DFT (PBEsol) run on Ag2GeHgS2Te2 [No. 5], -1.5% [010] uniaxial strain (remark: without LO-TO splitting) finished: highest zone-center phonon = 347 cm⁻¹
r2SCAN+D3(BJ) run on Ba3MgO4 [Cmmm] (remark: without LO-TO splitting) finished: highest zone-center phonon = 466 cm⁻¹
r2SCAN meta-GGA run on CaNi2Sn2O7 [I4/mmm] (remark: not the ground state; without LO-TO splitting) finished: highest zone-center phonon = 855 cm⁻¹
DFT (PBEsol) run on ordered BaS0.5Se0.5 [No. 166] (remark: without LO-TO splitting) finished: highest zone-center phonon = 187 cm⁻¹
PET-OMAD-S (machine-learned potential) run on BIn4Sb5 [No. 44] (remark: without LO-TO splitting) finished: highest zone-center phonon = 518 cm⁻¹
N12 run on Hg4MgSTe4 [No. 44], -2% [001] uniaxial strain (remark: without LO-TO splitting) finished: highest zone-center phonon = 292 cm⁻¹
r2SCAN+D3(BJ)-ATM run on calcium orthostannate (Ca2SnO4) [No. 55], at p = 12 GPa (remark: without LO-TO splitting) finished: highest zone-center phonon = 670 cm⁻¹
r2SCAN meta-GGA run on CdS3SeZn3 [No. 160], strained +1.5% in shear between [0001] and [11-20] (remark: without LO-TO splitting) finished: highest zone-center phonon = 338 cm⁻¹
DFT (PBEsol) run on ordered LaCl1.5I1.5 [No. 174] (remark: without LO-TO splitting) finished: highest zone-center phonon = 226 cm⁻¹
HISS run on HfNi2Si3 [No. 115] (remark: without LO-TO splitting) finished: highest zone-center phonon = 390 cm⁻¹
r2SCAN meta-GGA run on PbZn3Se2Te2 [Cm], on the lattice of CdZn3Se2Te2 (remark: without LO-TO splitting) finished: highest zone-center phonon = 227 cm⁻¹
r2SCAN meta-GGA run on Cu2GeTe4Zn [No. 82], ε_biax = -1% in the (001) plane (remark: without LO-TO splitting) finished: highest zone-center phonon = 217 cm⁻¹
PET-MAD-S 1.6 (machine-learned potential) run on MgPt2Ta [No. 123] (remark: without LO-TO splitting) finished: highest zone-center phonon = 289 cm⁻¹
SevenNet-l3i5 (machine-learned potential) run on KSrP [F-43m] (remark: without LO-TO splitting) finished: highest zone-center phonon = 171 cm⁻¹
SG4 run on GaIn5P4Sb2 [No. 21], -0.5% [010] uniaxial strain (remark: without LO-TO splitting) finished: highest zone-center phonon = 324 cm⁻¹
HSE06 hybrid DFT run on Ta4Ti [No. 166] (remark: without LO-TO splitting) finished: highest zone-center phonon = 178 cm⁻¹